Computed values

When sub-stoichiometric tetragonal Hf0.5Zr0.5O2 (P42/nmc) with 1.56% uncompensated vacancies on O sites (lattice-matched to the polar phase's (111) plane under -2% biaxial strain, own minimum-energy orientation, cation disorder from a single Hf16Zr16O63 SQS) is calculated with r2SCAN meta-GGA (remark: not checked against measurements; the tetragonal cell is distorted, and is tetragonal only on average), the pseudocubic short-axis length is 5.121 angstrom, the second-longest pseudocubic lattice parameter is 5.124 angstrom and the longest pseudocubic lattice parameter is 5.285 angstrom.
We ran r2SCAN+rVV10 on antipolar orthorhombic (Pbca) HfO2 with Si on 12.5% of the cation sites, with the dopants clustered on neighbouring sites (Hf28Si4O64 cell at its equilibrium lattice parameters) (remark: not checked against measurements) and found that its pseudocubic short-axis length is 4.961 angstrom, its second-longest pseudocubic lattice parameter is 5.011 angstrom and its longest pseudocubic lattice parameter is 5.175 angstrom.
When Hf0.5Zr0.5O2, tetragonal, S.G. P42/nmc, 6.25% of cation sites occupied by Sn (relaxed lattice parameters and positions (zero stress), one Hf15Zr15Sn2O64 SQS, no configurational averaging) is calculated with DFT (PBEsol) (remark: not checked against measurements), the pseudocubic short-axis length is 5.060 angstrom, the second-longest pseudocubic lattice parameter is 5.060 angstrom and the longest pseudocubic lattice parameter is 5.189 angstrom.
When tetragonal HfO2:Ba,Mo (P42/nmc, 6.25% Ba and 6.25% Mo relative to all cations) (relaxed lattice parameters and positions (zero stress), one Hf28Ba2Mo2O64 SQS, no configurational averaging) is calculated with HSE06 hybrid DFT (remark: not checked against measurements; the tetragonal cell is distorted, and is tetragonal only on average), the pseudocubic short-axis length is 5.130 angstrom, the second-longest pseudocubic lattice parameter is 5.154 angstrom and the longest pseudocubic lattice parameter is 5.229 angstrom.
When P21/c Hf0.5Zr0.5O2 with 12.5% of the cations replaced by Tb, charge-balanced by O vacancies at 3.12% site concentration (relaxed lattice parameters and positions (zero stress), one Hf14Zr14Tb4O62 SQS, no configurational averaging) is calculated with r2SCAN meta-GGA (remark: not checked against measurements), the pseudocubic short-axis length is 5.182 angstrom, the second-longest pseudocubic lattice parameter is 5.231 angstrom and the longest pseudocubic lattice parameter is 5.340 angstrom.
We ran r2SCAN meta-GGA on P21/c HfO2 with 6.25% of the cations replaced by Ca, charge-balanced by O vacancies at 3.12% site concentration (lattice-matched to the polar phase's (001) plane under -2% biaxial strain, own minimum-energy orientation, cation disorder from a single Hf30Ca2O62 SQS) (remark: not checked against measurements) and found that its pseudocubic short-axis length is 4.933 angstrom, its second-longest pseudocubic lattice parameter is 5.152 angstrom and its longest pseudocubic lattice parameter is 5.391 angstrom.
When tetragonal P42/nmc Hf0.5Zr0.5O2 co-doped with Nb on 6.25% of cation sites and N on 3.12% of anion sites (relaxed lattice parameters and positions (zero stress), one Hf15Zr15Nb2O62N2 SQS, no configurational averaging) is calculated with r2SCAN meta-GGA (remark: not checked against measurements; the tetragonal cell has distorted in this method), the pseudocubic short-axis length is 5.075 angstrom, the second-longest pseudocubic lattice parameter is 5.095 angstrom and the longest pseudocubic lattice parameter is 5.237 angstrom.
We ran DFT-LDA on antipolar orthorhombic (Pbca) Hf0.5Zr0.5O2 with Al on 12.5% of the cation sites, Ti on 6.25% of the cation sites and compensating vacancies on 3.12% of the O sites (stress-free, one quasi-random Hf13Zr13Al4Ti2O62 cell) (remark: not checked against measurements) and found that its pseudocubic short-axis length is 4.967 angstrom, its second-longest pseudocubic lattice parameter is 4.976 angstrom and its longest pseudocubic lattice parameter is 5.087 angstrom.